| formula | space group | case | method | remark | result |
|---|---|---|---|---|---|
| Ru | Fm-3m, #225 | (001) slab, 9.5 Å thick layer | DFT (PBE) | - | γ_surf 3.01 J m⁻² |
| GeMoSi | Pnma, #62 | (100) slab, 9.3 Å thick layer | DFT (PBE) | doubtful: it includes the strain energy of another functional's geometry | γ_surf 1.99 J m⁻² |
| MnRh2Ti | Fm-3m, #225 | v_Rh× center, relative to the pure elements, supercell of 32 atoms | r2SCAN meta-GGA | doubtful: it includes the strain energy of another functional's geometry | formation energy E_f 2.12 eV |
| AsGa2InSb2 | P3m1, #156 | - | DFT (PBEsol) | - | a-axis lattice constant 4.316 Å; cell parameter along the c axis 10.63 Å; density 5.543 g cm⁻³; average nearest-neighbour interatomic distance 2.618 Å; closest atom–atom distance 2.586 Å |
| orthorhombic ZnSiN2 | Pna21 | (010) surface, 6.3 Å film | DFT (PBE) | - | γ_surf 1.88 J m⁻² |
| GeScSiV | Pmc2_1, #26 | - | PET-OMAD-S (machine-learned potential) | - | Voigt–Reuss–Hill shear modulus 74.06 GPa; E_VRH 186.2 GPa |
| Sn2STe | R-3m | (11-20) surface, 4.3 Å film | HSE06 hybrid DFT | - | calculated energy band gap 1.63 eV |
| Pd3B | Pnma | C substituting for B, 25% C | BLYP | - | DOS within ~0.4 eV of EF 0.396 states/eV per atom |